Computed values

Cu2AgPS4 (Pmn21), Cu interstitial (Cu(i)), under the most favorable growth conditions for the defect by r2SCAN with HSE06 band edges (remark: further charges may be stable) -> defect formation energy at mid-gap 1.73 eV
AgC6F5(310) (Cmcm), top layer F (out of C2F2), then F (out of C2F2), C, CF (out of C2F), F, C (out of C2F), F, C2F (out of C2F2), C, 2 Ag, C, C2F (out of C2F2) and C, from the bulk band edges by r2SCAN+rVV10 -> EA 3.5 eV
RuTa2(101) (I4/mmm), top layer Ta, then Ru by r2SCAN -> surface energy 2.9 J/m2
C20H32CdN4O6S2 (P-1), (01-1) surface, ending in H (out of C2O2NH2) over H, 2 H (out of NH2), C2H (out of C3H3), CH2 (out of C3H3), N (out of NH2), 3 H, H, H, C2O2NH (out of C2O2NH2) and C2OH2 by r2SCAN+rVV10 -> azimuthally averaged tensile surface stress 0.0 N/m
Tl2Te2O5 (P21/c), neutral Tl vacancy, site 4e at 0.27 0.55 0.01, Tl-rich by r2SCAN+rVV10 -> unrelaxed defect formation energy 2.88 eV, ΔM_tot 1 μB
AlSb (F-43m), Al on Sb's site by HSE06 (remark: further charges may be stable) -> acceptor ionization energy (0/−) 0.51 eV, charge-state transition level (0/−) under the CBM 1.25 eV, charge-state transition level (−/2−) referenced to the VBM 0.99 eV, charge-state transition level (−/2−) under the CBM 0.77 eV
CoRuMnSn (Fm-3m), random mixed crystal by r2SCAN -> average Co–Mn bond length 2.62 angstrom, average Co–Sn bond length 2.62 angstrom, average Ru–Mn bond length 2.66 angstrom, average Ru–Sn bond length 2.67 angstrom
C2H16N4O18P2U2(01-1) (P-1), top layer O, then OHN by r2SCAN+rVV10 -> surface energy 0.2 J/m2